Computed values

LAK on r²SCAN geometries gives an O atom (bonded to 2 In and 1 Zn; 3.72 Å from the defect) at an O vacancy holding one H (charge +1; as H on metal; the missing O was bonded to 2 In and 1 Ga; nearest metals Ga at 1.9 Å, In at 2.0 Å, In at 2.4 Å, Ga at 3.3 Å and Zn at 3.4 Å) in amorphous InGaZnO4 cooled from the melt at 3 K/ps (remark: such values missed their lab check; a learned potential made the glass) a ¹⁷O quadrupolar coupling constant C_Q of 4.30 MHz.